{"formula": "orthorhombic Fe3B (110)", "case": "top layer FeB, then 2 Fe", "xc": "DFT (r2SCAN)", "tensile surface stress averaged over directions [N/m]": 2.4}
{"formula": "CaAuAl4Ge2", "sg": "R-3m", "case": "(10-11) surface, ending in half a plane of Ca over Al", "xc": "DFT (r2SCAN)", "tensile surface stress averaged over directions [N/m]": 0.5}
{"formula": "CaIr2Si2", "sg": "I4/mmm", "case": "(101) surface, ending in half a plane of Ca over Ir", "xc": "DFT (r2SCAN)", "tensile surface stress averaged over directions [N/m]": 0.9}
{"formula": "YSc2Te4", "sg": "C2/m", "case": "(20-1) surface, ending in Te over Sc", "xc": "r²SCAN+rVV10", "tensile surface stress averaged over directions [N/m]": 0.5}
{"formula": "SrZnTi2O6 (010)", "sg": "#15", "case": "top layer Zn, then 2 O and Sr", "xc": "DFT (r2SCAN)", "tensile surface stress averaged over directions [N/m]": -0.2}
{"formula": "Na2CrO4 (001)", "sg": "#63", "case": "top layer half a layer of Na, then O", "xc": "DFT (r2SCAN)", "tensile surface stress averaged over directions [N/m]": 0.2}
{"formula": "Ag2PtF6 (10-11)", "sg": "#148", "case": "top layer F, then Ag", "xc": "r²SCAN+rVV10", "tensile surface stress averaged over directions [N/m]": -0.5}
{"formula": "NiCu3 (10-14)", "sg": "#166", "case": "top layer NiCu3, then NiCu3", "xc": "DFT (r2SCAN)", "tensile surface stress averaged over directions [N/m]": 2.0}
{"formula": "trigonal Te (10-11)", "sg": "#152", "case": "top layer Te, then Te and Te", "xc": "r²SCAN+rVV10", "tensile surface stress averaged over directions [N/m]": 0.0}
{"formula": "Sc2ZrO (10-10)", "sg": "#194", "case": "top layer Zr (out of Sc2Zr), then 2 Sc (out of Sc2Zr) and 2 O", "xc": "DFT (r2SCAN)", "tensile surface stress averaged over directions [N/m]": 1.4}
{"formula": "Hf2N2S (01-11)", "sg": "#164", "case": "top layer N, then Hf", "xc": "DFT (r2SCAN)", "tensile surface stress averaged over directions [N/m]": 2.8}
{"formula": "Pt2PdAl", "sg": "Fmmm", "case": "(001) surface, ending in half a plane of PtPd over PtAl", "xc": "DFT (r2SCAN)", "tensile surface stress averaged over directions [N/m]": 1.1}
{"formula": "LaCrGe3 (10-11)", "sg": "#194", "case": "top layer half a layer of Cr, then La", "xc": "DFT (r2SCAN)", "tensile surface stress averaged over directions [N/m]": 0.6}
{"formula": "AgAsSe2 (11-20)", "sg": "#166", "case": "top layer AgAsSe2, then AgAsSe2", "xc": "DFT (r2SCAN)", "tensile surface stress averaged over directions [N/m]": 0.0}
{"formula": "Mg2Ti3O8", "sg": "C2/m", "case": "(31-1) surface, ending in O over O and TiO", "xc": "DFT (r2SCAN)", "tensile surface stress averaged over directions [N/m]": 1.6}
{"formula": "Bi5Zr2O12 (100)", "sg": "#12", "case": "top layer Bi, then Bi and 2 O", "xc": "DFT (r2SCAN)", "tensile surface stress averaged over directions [N/m]": -0.5}